Computed values

Within rigid-ion Morse (force field), Ba2SrZr2SnO9 (P3m1) (+2% biaxial strain in the (0001) plane) is found to have an energy relative to the unstrained structure of 10.55 meV/atom and a direction-averaged in-plane stress σip (positive for tension) of 5.734 GPa.

cinnabar-type CdTe (+3% biaxial strain in the (10-10) plane) was studied in DFT-PBE (remark: doubtful), where its energy relative to the unstrained structure equals 10.49 meV/atom.

Within DFT-PBEsol, Ce2SnPbO6 (R3) (+3% biaxial strain in the (0001) plane) (remark: doubtful) is found to have an energy relative to the unstrained structure of 12.12 meV/atom.

Within PET-OMAD-S (machine-learned potential), alpha-Ge3N4 (-2% biaxial strain in the (10-10) plane) is found to have an energy relative to the unstrained structure of 10.26 meV/atom and a direction-averaged in-plane stress σip (positive for tension) of -6.705 GPa.

Within EAM (force field), Co5PdNi (Cm) (+2% biaxial strain in the (001) plane, other dimensions held) is found to have an energy relative to the unstrained structure of 10.54 meV/atom and a direction-averaged in-plane stress σip (positive for tension) of 6.858 GPa.

Within MACE-MPA-0 (machine-learned potential), Sr2RuNbO6 (C2/m) (+1.6% biaxial strain in the (001) plane, other dimensions held) is found to have an energy relative to the unstrained structure of 6.741 meV/atom and a direction-averaged in-plane stress σip (positive for tension) of 5.021 GPa.

chalcopyrite BeGeP2 (-3% uniaxial strain along [001]) was studied in SCAN, where its energy relative to the unstrained structure equals 6.908 meV/atom and its axial stress under uniaxial loading (tensile positive) equals -4.041 GPa.

NaLaZn2Cd2P4 (Pm) (+1% uniaxial strain along [010]) was studied in CHGNet 0.3.0 (machine-learned potential), where its energy relative to the unstrained structure equals 0.298 meV/atom and its axial stress under uniaxial loading (tensile positive) equals 0.482 GPa.

Within DFT-r2SCAN, B1 HfN (-3% biaxial strain in the (001) plane) (remark: doubtful) is found to have an energy relative to the unstrained structure of 51.94 meV/atom.

4H-ZnS (+4.5% shear strain between [11-20] and [1-100]) was studied in Stillinger-Weber (force field), where its energy relative to the unstrained structure equals 3.015 meV/atom and its shear stress σs equals 1.207 GPa.

Within MACE-MPA-0 (machine-learned potential), HfNb3O8 (Immm) (-2% biaxial strain in the (001) plane) is found to have an energy relative to the unstrained structure of 15.43 meV/atom and a direction-averaged in-plane stress σip (positive for tension) of -10.64 GPa.

Within DFT (LDA), B4P2AsSb (Pmm2) (+2% uniaxial strain along [001]) is found to have an energy relative to the unstrained structure of 4.204 meV/atom and an axial stress under uniaxial loading (tensile positive) of 5.283 GPa.